compound; symmetry; theory; remark; result
Cs4 I2 O1; I4/mmm; MS-PBEl; doubtful; hole mass (harmonic mean over directions) 1.276 m_e
Al2 As1 Ga1 P2; I-4m2; PBEsol; -; "hole mass (harmonic mean over directions) 0.257 m_e; shear modulus (Hill average) 45.40 GPa; Young's modulus (Hill average) 114.8 GPa; elastic constant C11 150.8 GPa; elastic constant C12 31.90 GPa"
Li2MgCdAs2; P-4m2; PBEsol; -; "hole mass (harmonic mean over directions) 0.161 m_e; shear modulus (Hill average) 34.61 GPa; Young's modulus (Hill average) 84.58 GPa; elastic constant C11 99.47 GPa; elastic constant C12 24.24 GPa"
CaPbMo2O8; I-4; PBEsol; -; "hole mass (harmonic mean over directions) 1.883 m_e; shear modulus (Hill average) 30.72 GPa; Young's modulus (Hill average) 81.32 GPa; highest zone-centre vibration of the computed cell 874.3 cm⁻¹; energy of mixing from PbMoO4 and CaMoO4 in the I41/a structure 9.775 meV/atom; Poisson's ratio (Hill average) 0.324"
Ge3 In4 O14 Si1; P1; r2SCAN+D3(BJ); doubtful: the cell isn't fully relaxed; "hole mass (harmonic mean over directions) 1.716 m_e; energy of mixing from In2Si2O7 and In2Ge2O7 in the P21/c structure 3.706 meV/atom"
O12 Se1 Te3; P2; r2SCAN; -; "hole mass (harmonic mean over directions) 2.568 m_e; highest zone-centre vibration of the computed cell 829.7 cm⁻¹; energy of mixing from TeO3 and SeO3 in the Pnna structure 8.289 meV/atom"
Bi2 S1 Se1 Te2; P-1; r2SCAN; doubtful: the gap is so narrow that the bands may be inverted; hole mass (harmonic mean over directions) 0.492 m_e
O4 Si1 Ti1; C2221; LAK; doubtful; hole mass (harmonic mean over directions) 1.654 m_e
Cd1 Li2 O4 Pb1; I-42m; TASK; doubtful; hole mass (harmonic mean over directions) 1.291 m_e
Al1 Ga1 In2 Te6; P1; EV93; -; hole mass (harmonic mean over directions) 0.305 m_e
BeCdGe2As4; I-4; mBJ; -; hole mass (harmonic mean over directions) 0.192 m_e
CdInPSe; R3m; LDA; -; "hole mass (harmonic mean over directions) 0.104 m_e; shear modulus (Hill average) 24.47 GPa; Young's modulus (Hill average) 65.23 GPa; elastic constant C11 103.2 GPa; elastic constant C12 47.04 GPa"
MgCdZn2S3Se; Cm; r2SCAN; -; "hole mass (harmonic mean over directions) 0.480 m_e; highest zone-centre vibration of the computed cell 345.6 cm⁻¹; energy of mixing from Cd2Zn2S3Se and Mg2Zn2S3Se in the Cmm2 structure 0.408 meV/atom"
C1 F1 Na1 O3 Sr1; P-6m2; r2SCAN; doubtful; hole mass (harmonic mean over directions) 1.860 m_e
Li2 Rb1 Sb2 Sc1; P-3m1; SG4; -; "hole mass (harmonic mean over directions) 0.315 m_e; shear modulus (Hill average) 19.98 GPa; Young's modulus (Hill average) 48.71 GPa; elastic constant C11 73.77 GPa; elastic constant C12 18.78 GPa"
Br4 I2 Nb1 O2 Ta1; Cm; HSE06+D3(BJ); -; "hole mass (harmonic mean over directions) 1.250 m_e; highest zone-centre vibration of the computed cell 426.2 cm⁻¹"